DFT results

With r2SCAN+rVV10, we obtain for BaIBr (barium bromoiodide) in Pnma an average self-force constant of Ba of 56 N/m, an average self-force constant of I of 37 N/m and an average self-force constant of Br of 50 N/m.
Calculations on Ag1 Al1 Se1 Te1 in I2_12_12_1 with r2SCAN+rVV10 yield an average self-force constant of Ag of 48 N/m, an average self-force constant of Al of 153 N/m, an average self-force constant of Te of 131 N/m and an average self-force constant of Se of 126 N/m.
With r2SCAN+rVV10, we obtain for Cd3 Hg1 Te4 in P-43m an average self-force constant of Hg of 62 N/m, an average self-force constant of Cd of 76 N/m and an average self-force constant of Te of 105 N/m.
With r2SCAN meta-GGA, we obtain for In1 Mo3 Se3 in P6_3/m an average self-force constant of In of 9 N/m, an average self-force constant of Mo of 302 N/m and an average self-force constant of Se of 105 N/m.